{"formula": "Ba2Fe3HP6O22", "sg": "P-1", "xc": "HSE06 hybrid DFT", "calculated band gap [eV]": 4.0}
{"formula": "Ba3CeRe2N8", "sg": "P-3m1", "xc": "r2SCAN meta-GGA", "bulk modulus [GPa]": 86}